DFT results

compound  system  theory  remark  result
Si(111), with one F on each top Si atom  etch step (*Si)3Si• + C2F6(g) → (*Si)3SiF + CF3(CF2)(g) (the dangling bond taking F from C2F6), 1.15 nm² cell  RPBE//r²SCAN+rVV10  r2SCAN+rVV10 missed its lab check on barriers; semilocal DFT tends to lower or remove radicals' barriers  Ea from the adsorbed state 0.81 eV; TS energy relative to separated reactants 0.99 eV; reverse barrier from the adsorbed products 1.23 eV; largest cumulative energy rise from any state to a later one on the reaction and desorption pathway 0.99 eV
a-SiO2 (4.1 OH/nm²)  reaction O-H* + Ru(acac)3 → O-Ru(acac)2* + Hacac (Ru(acac)3 = tris(acetylacetonato)ruthenium) at a full inhibitor layer of acetic acid (bound by AcOH + OH* → C2H3O2* + H2O; 3.4 per nm²), supercell area of 1.45 nm²  r²SCAN+rVV10  not checked against measurements; an unconfirmed saddle; crowded by its periodic images; one patch of a glass that a learned potential made; the slab has a lower form  activation barrier relative to the adsorbed state 2.39 eV
hydroxylated α-Al2O3(0001) surface (15.3 bridging OH nm⁻²)  reaction O-H* + O-SiH2(NEt2)* → (O)2SiH2* + HNEt2 (later ligand exchange; following O-H* + SiH2(NEt2)2 → O-SiH2(NEt2)* + HNEt2; the grafted Si is bonded to one O of the surface), surface supercell of 1.37 nm²  RPBE//r²SCAN+rVV10  r2SCAN+rVV10 missed its lab check on barriers; a higher saddle may lie on the way  forward activation energy 1.02 eV; reverse barrier from the adsorbed products 0.42 eV
Ge(100)-(2×1), with one H on each dimer atom  etch step (*Ge)2GeF2 + HF(g) + H2O(g) → (*Ge)GeF3 + *GeH + H2O(g) (HF breaking the Ge-Ge back bond, with H2O as the proton's relay; once the site has reacted with 1 HF), 1.28 nm² cell  rev-vdW-DF2//r²SCAN+rVV10  r2SCAN+rVV10 missed its lab check on barriers; a lower path may exist  Ea (from the adsorbed state) 1.57 eV; barrier height relative to the separated reactants 0.64 eV; reverse barrier from the adsorbed products 0.98 eV
clean InP(110)  reaction PH2C(CH3)3(g) → PHC(CH3)3* + H* (dissociative adsorption; PHC(CH3)3 goes to the In atom and H to the P atom) at two top atoms that surface each other across a trough (bare In and bare P), 1.47 nm² cell  RPBE//r²SCAN+rVV10  r2SCAN+rVV10 missed its lab check on barriers  activation energy Ea measured from the adsorbed state 0.64 eV; ETS relative to the separated reactants 0.36 eV; reverse barrier 0.15 eV
otherwise bare Si0.5Ge0.5(001)-2×1 surface, biaxially strained by −2.0% to match the in-plane lattice of Si  reaction SiCl3* → SiCl2* + Cl* (decomposition of an adsorbed fragment; the group's Cl moves to a surface Si atom that is two bonds from its site, and its Si atom bonds to a surface Ge atom that is two bonds from its site) at the two atoms of one dimer (Si-SiCl3 and Si-Cl), surface supercell of 2.36 nm²  rev-vdW-DF2//r²SCAN+rVV10  r2SCAN+rVV10 missed its lab check on barriers; a state with two lone dangling bonds may have a lower, spin-polarized form; one random arrangement of the alloy; the reference surface relaxed to a lower form  forward activation energy 0.65 eV; reverse barrier 0.42 eV
CaF2(111)  ligand transfer F* + AlCl(CH3)2 → Cl* + AlF(CH3)2, which hands Cl to a top Ca atom (originally bonded to 7 F), cell area 1.52 nm²  r²SCAN+rVV10  this method missed its lab check on barriers; a higher saddle may lie on the way; a lower path may exist  Ea from the adsorbed state 0.91 eV; TS energy relative to separated reactants -0.93 eV; reverse barrier from the adsorbed products 1.38 eV; largest cumulative energy rise from any state to a later one on the reaction and desorption pathway 1.90 eV
bare Cu(100) surface  reaction aniline → NHPh* + H* (by N-H scission), supercell area of 1.01 nm²  optB88-vdW//r²SCAN+rVV10  r2SCAN+rVV10 missed its lab check on barriers  activation barrier relative to the adsorbed state 1.21 eV; TS energy relative to separated reactants 0.30 eV
amorphous Si3N4 with 4.3 NH2 and 4.3 NH per nm²  reaction NH2* + phenol → OPh* + NH3, 1.16 nm² cell  optB88-vdW//r²SCAN+rVV10  r2SCAN+rVV10 missed its lab check on barriers; its edge-sharing tetrahedra may be unusually reactive; one patch of a glass that a learned potential made; the slab has a lower form  activation barrier relative to the adsorbed state 1.16 eV; TS energy relative to separated reactants 0.00 eV
a-HfO2 (6.7 OH/nm²)  reaction OH* + EtSH → SEt* + H2O (EtSH = ethanethiol), supercell area of 1.19 nm²  r²SCAN+rVV10  this method missed its lab check on barriers; an approximate top, which may be no true saddle; one patch of a glass that a learned potential made  activation barrier relative to the adsorbed state 0.37 eV; TS energy relative to separated reactants -0.59 eV